Calculated properties

1. Ba4TeSeH4 (Cmmm): LDA (remark: doubtful: it includes the strain energy of another functional's geometry) ΔH_mix relative to Ba2TeH2 (I4/mmm) and Ba2SeH2 (I4/mmm) 11.55 meV/atom